HSE06 hybrid DFT run on 4H-CSi, F_C–C_Si center, 4H polytype, charge 0, spin 1/2, on the hexagonal site of Si and the quasi-cubic site of C, about Cs symmetry, nucleus: C with 1 C at 1.57 Å and 3 Si at 1.91 to 2.00 Å, 1.57 Å from the atom with the most spin finished: isotropic ¹³C hyperfine coupling constant = -25.7 MHz, anisotropic ¹³C HFC A_aniso (A∥ = A_iso + 2A_aniso) = 0.56 MHz, N↑ − N↓ in the atom's Voronoi cell = 0.000 electrons, s contribution to the site's PAW-sphere spin magnetisation = -0.004 electrons, integrated p spin density inside the atomic PAW sphere = -0.017 electrons
HSE06 hybrid DFT run on C (Fd-3m), vanadium (V, which isn't a vacancy) on C's site, charge 0, spin 1/2, about D2d symmetry, nucleus: C with 4 C at 1.51 to 1.56 Å, 2.56 Å from the atom with the most spin, mean of 4 alike finished: isotropic ¹³C hyperfine coupling constant = 0.75 MHz, anisotropic ¹³C HFC A_aniso (A∥ = A_iso + 2A_aniso) = 1.01 MHz, N↑ − N↓ in the atom's Voronoi cell = 0.002 electrons